Simulation summary

compound	space group	functional	result
hafnium tungsten nitride HfWN$_{3}$	Pnma	r2SCAN meta-GGA	total magnetic moment per atom 0.0 Bohr magnetons per atom
yttrium rhodium antimonide Y$_{3}$Rh$_{2}$Sb$_{3}$	C2/m	r2SCAN meta-GGA	formation energy per atom -1.2 eV/atom